{"compound": "TaNi₇As₂", "space_group": "I4/mmm", "method": "r2SCAN", "magnetisation μ_0M [T]": 0.076, "spin polarization P at the Fermi energy [%]": 24}
{"compound": "TiCoNi₂", "space_group": "I4/mmm", "method": "r2SCAN", "magnetisation μ_0M [T]": 0.39, "spin polarization P at the Fermi energy [%]": -14}
{"compound": "V₄Fe", "space_group": "C2/m", "method": "r2SCAN", "magnetisation μ_0M [T]": 0.067, "spin polarization P at the Fermi energy [%]": -32}
{"compound": "VFe₃Ni₄", "space_group": "I4/mmm", "method": "r2SCAN", "magnetisation μ_0M [T]": 1.16, "spin polarization P at the Fermi energy [%]": -30}